Calculated properties

| Crystal | Symmetry | Case | Theory | Remark | Result |
|---|---|---|---|---|---|
| the reaction Ni(tmeda)Cl2(g) + 2 Al(C2H5)3(g) → Ni(s) + 2 Al(C2H5)2Cl(g) + tmeda(g) + C2H4(g) + C2H6(g) | - | tmeda: tetramethylethylenediamine | rev-vdW-DF2 | this method missed its lab check, putting depositions too far uphill | thermodynamic driving force as ΔG of reaction at 200 °C, each gas at 1 bar -3.24 eV; thermodynamic driving force as ΔG of reaction at 300 °C, each gas at 1 bar -3.54 eV; thermodynamic driving force as ΔG of reaction at 400 °C, each gas at 1 bar -3.84 eV |
| dissociation of adsorbed CH$_3$NC(CH$_3$)NCH into adsorbed CH$_3$NC(CH$_3$)N and CH on the Al-terminated NiAl(100) surface | - | - | harmonic transition-state theory on rev-vdW-DF2 | this method missed its lab check on barriers | 200 °C forward rate constant, log10(k/s⁻¹) 6.4; 300 °C forward rate constant, log10(k/s⁻¹) 7.5; 400 °C forward rate constant, log10(k/s⁻¹) 8.3; log10 of the site-normalized backward rate constant in s⁻¹ at unit coverages, 300 °C -4.2 |
| antipolar Pbca ZrO$_2$ (001) slab in vacuum (6 cation layers) | - | indexed on a 10.1 × 5.3 × 5.1 Å cell, bare, doped with 2 N for O and 1 O vacancy per 53 Å² cell, dopants in the second cation layer | r2SCAN on r2SCAN+rVV10 geometries | the same calculation in r2SCAN+rVV10 missed its lab check; includes a lasting rearrangement of the host; includes a move of the O vacancy to the surface; the doped film is only metastable with the dopants in the middle; includes a rearrangement of a face with the dopants in the middle | ΔE$_{seg}$ referenced to the centre of the slab (negative favours segregation) -0.363 eV per N |
| Ta$_2$N | No. 164 | free-standing 0.47 nm diameter [2-1-10] nanowire, 4 atoms per repeat, as Ta2N2, 300 K, current along the wire | r2SCAN | not checked against measurements; magnetic here, unlike the bulk, perhaps spuriously; gapped, so only thermal carriers conduct and the value is very unsure | ballistic conductance 0.0465 G₀; ballistic electrical conductance divided by cross-section area 0.0207 ×10¹⁵ S/m²; specific ballistic conductance (G/A) divided by its bulk value 0.0295; fraction of bulk conductivity at the same constant scattering time 0.0091 |
| clean Rh(111) | - | C atom (bonded to 3 H and Si) of intact adsorbed SiMeCl3, coverage 1.01 per nm² | RPBE ΔSCF on r2SCAN+rVV10 geometries | its lab check passed, but had no case like this; at best metastable, as a reacted form is lower | C 1s core-level binding energy (CLBE, Fermi-level reference, aligned to one measured peak) 284.59 eV |
| decomposition of surface-bound CH$_2$CH to surface-bound C$_2$H$_2$ and H on Si-terminated ZrSi$_2$(021) (c < a < b) | - | - | r2SCAN+rVV10//rev-vdW-DF2 | not checked against measurements | Δ$_r$E for separately adsorbed species -0.02 eV |
| I/Si(100), coverage 6.8 I nm⁻², adsorbed on the clean p(2×2) buckled-dimer reconstruction | - | reaction 1/2 I2(g) → I(surface), 1.18 nm² cell | HSE06//r2SCAN+rVV10 | r2SCAN+rVV10 missed its lab check on metals | mean energy of reaction for building up this coverage from zero -1.67 eV; ΔE$_r$ averaged over the coverage interval starting at 5.1 nm⁻² and ending at this coverage -1.39 eV |
| interstitial hydrogen in amorphous indium gallium zinc oxide (In:Ga:Zn = 3:2:1) | - | 174-atom sample no. 5, Fermi level at the conduction band minimum, against ½H2 | HISS | a learned potential made the glass; the activation energy is too high, to judge by measurements | E$_{form}$,min + E$_{mig}$ (long-range), charge +1 0.54 eV |